Computed values

At the HSE06 ΔSCF level, an O atom (bonded to 3 Al at 1.77 to 1.85 Å; 2.0 Å from the defect's centre; 1.6 Å into the amorphous Al2O3 from the interface) at an O vacancy with added 2 H (charge +2; 3.0 Å into the amorphous Al2O3 from the interface) in a stack of amorphous Al2O3 on an amorphous SiO2 substrate (remark: atoms' shifts narrowly missed their lab check; one small model of the interface) shows an O 1s chemical shift relative to the same atom in the absence of the defect of 2.11 eV.
At the r2SCAN+rVV10//rev-vdW-DF2 level, the reaction MoI4(g) + 4 BH3(g) → Mo(s) + 4 BH2I(g) + 2 H2(g) (remark: this method missed its lab check, putting depositions too far uphill) shows an electronic contribution to the reaction energy of -1.44 eV, a Gibbs free energy change at 200 °C for gaseous reactants and products each at 1 bar of -2.10 eV, a Gibbs free energy change at 300 °C for gaseous reactants and products each at 1 bar of -2.22 eV and a Gibbs free energy change at 400 °C for gaseous reactants and products each at 1 bar of -2.33 eV.
According to r2SCAN+rVV10, Ti(NMe2)4 adsorbed on Si(111), with one Cl on each top Si atom (intact molecule, surface coverage 0.87 nm^-2) (remark: the gap nearly closes, so it's sensitive to the cell and method) has an E_def,surf of 0.00 eV, an E_def(adsorbate) of 0.03 eV, an adsorbate-surface interaction energy relative to the deformed fragments of -0.57 eV and a non-local van der Waals contribution to the adsorption energy of -0.44 eV.
According to rev-vdW-DF2, the band of the symmetric C-H stretch of CH3 bonded to N (2 modes per cell) at the reacting site after the step O-SiMe3* + Sn(NMe2)4 → O-Sn(NMe2)3* + SiMe3(NMe2) (earlier: SiMe3(NMe2) binds at O-H and loses NMe2 as HNMe2) on α-cristobalite SiO2(101) slab bearing 4.9 single silanols (≡Si-OH) per square nanometer of surface (slab model with a cell area of 1.6 nm²) (remark: the product may have lower forms) has an average length of the stretching bonds of 1.107 Å.
At the r2SCAN+rVV10 level, initially unpassivated InP(110) with iodine adsorbed to an areal density of 5.4 atoms/nm² (in-plane supercell area: 1.47 nm2) (remark: a rebuilt layer, which a real surface needn't reach; from a provisional projection) shows an ICOHP_avg,before of retained In–P back bonds for surface In that ends up bonded to 1 added I of -4.62 eV and a post-modification mean ICOHP of surviving back bonds to P at surface In bonded to 1 added I of -4.45 eV.
According to rev-vdW-DF2//r2SCAN+rVV10, initially unpassivated ruthenium (10-10) surface with iodine adsorbed to an areal density of 13.1 atoms/nm² (in-plane supercell area: 0.92 nm2) (remark: a rebuilt layer, which a real surface needn't reach; its electronic state is in doubt; r2SCAN+rVV10 missed its lab check on level shifts; r2SCAN+rVV10's magnetism here may be an artefact) has a Φ of 5.76 eV and a Δφ vs. the unmodified surface of 0.75 eV.
According to r2SCAN-D4/SMD//B3LYP-D4 with 12 explicit outer waters, the equilibrium between [Ti(H2O)6]³⁺ + C6H5O7³⁻ and [Ti(C6H6O7)(OH)(H2O)2] + 3 H2O in water (ligand, in any protonation state: citrate) (remark: the same calculation in ωB97M-V/SMD missed its lab check; the method's mean absolute error on like measurements is 2.9 log units) has a log10 of the stability constant at 25 °C of 18.1.
According to r²SCAN, the silicon-containing Σ = 13 (510)[001] symmetrical tilt boundary in body-centred cubic W (with 1.3 solute atoms per square nanometre) (remark: this method missed its lab check) has a minimum segregation energy over all sites, relative to the most stable bulk W site (negative if bound) of -2.09 eV.
At the r²SCAN level, BP (space group F-43m) (in shear on (111) along [1-10], other stresses relaxed) (remark: on a k-mesh that may miss the band edges) shows a calculated bandgap under a shear strain of 17.5% of 0.00 eV, a calculated bandgap under a shear strain of 21% of 0.00 eV, a calculated bandgap under a shear strain of 24.5% of 0.00 eV, a calculated bandgap under a shear strain of 28% of 0.00 eV, a calculated bandgap under a shear strain of 31.5% of 0.00 eV and a calculated bandgap under a shear strain of 35% of 0.00 eV.
According to LAK on r2SCAN geometries, ZnSe (F-43m) at 6.25% Br occupancy of the Se site (1.4×10²¹ Br atoms per cm³) (periodically repeated neutral dopants, lattice constants fixed at the undoped r2SCAN values, no SOC) (remark: the same calculation in HSE06 missed its lab check) has a calculated Eg(charged) − Eg(neutral) for the undoped host with as many extra electrons in jellium of -0.012 eV.
According to RPBE, Fe_5 on O-terminated TiN(111), O filling every site of the next N layer (lowest total energy among the structures sampled, no cluster-surface reaction) (remark: the same calculation in r2SCAN+rVV10 missed its lab check; a larger cell may hold a lower, longer shape; rests on an intact structure that is metastable against reacting with the surface; an idealized termination) has a fragmentation energy into adsorbed clusters of 3 and 2 atoms of 1.50 eV.
At the HSE06 on r2SCAN geometries level, a Zn atom (bonded to 4 O; 3.76 Å from the defect) at an O vacancy (charge +2; the missing O was bonded to 2 Ga and 1 Zn; nearest metals Ga at 2.0 Å, Zn at 2.2 Å, Ga at 2.2 Å, Ga at 2.9 Å and Ga at 2.9 Å) in amorphous In-Ga-Zn-O (In:Ga:Zn = 1:3:2) (remark: such values missed their lab check; a learned potential made the glass; the sign means little, as η is near 1) shows a C_Q (e²qQ/h) of ⁶⁷Zn of -29.3 MHz.
According to r2SCAN+rVV10, Y/Mo co-doped orthorhombic Pbcn HfO2 with 6.25% Y and 3.12% Mo on the cation sites (fully relaxed, single Hf29Y2MoO64 SQS) (remark: not checked against measurements) has a calculated VBM–CBM gap (counting any defect levels) of 2.68 eV.
At the LDA level, the AbBcBbA BcCaCcB → AbBcBbA CaAbAaC interlayer slide in parallel bilayer WSi2N4 (out-of-plane pressure of 8 GPa, stacking labeled bottom to top, anions in uppercase) (remark: not checked against measurements) shows a FK-model line energy of a shear stacking boundary of 2.888 eV/nm, a γDW (tensile, Frenkel-Kontorova) of 4.855 eV/nm and a width of a tensile stacking boundary according to the Frenkel-Kontorova model of 6.73 nm.
According to optB88-vdW//rev-vdW-DF2, the reaction CoH(PF3)4* → CoH(PF3)3* + PF3* on Co/Si-terminated CoSi(100) precovered with 2.6 N(CH3)2 per nm² (1.56 nm² cell) (remark: the same calculation in rev-vdW-DF2 missed its lab check on clean surfaces' barriers; it may split as it lands; only an estimate, as no saddle converged) has a barrier height from the adsorbed reactant to the transition state of 0.78 eV.
At the r²SCAN level, a Ga atom (with a share of the trapped electrons; neighbours O at 1.87, 1.87 and 1.88 Å; nearest metal In at 2.66 Å; 1.64 Å from the defect) at an O vacancy (charge 0; the missing O was bonded to 2 In and 2 Ga; nearest metals Ga at 1.6 Å, In at 1.8 Å, In at 2.5 Å, Ga at 2.8 Å and Zn at 2.9 Å) in amorphous In-Ga-Zn-O (In:Ga:Zn = 2:3:1) (remark: such values missed their lab check; a learned potential made the glass; the sign means little, as η is near 1) shows a ⁷¹Ga QCC (C_Q) of -16.3 MHz and an EFG asymmetry parameter η of 0.92.